Calculated properties

[HSEsol] HfSSe (space group P-3m1, #164), ordered P-3m1 structure with 12% unlike-atom pairs (remark: doubtful: it includes the strain energy of another functional's geometry): energy relative to the P3m1 order with 38% unlike pairs = 1.869 meV/atom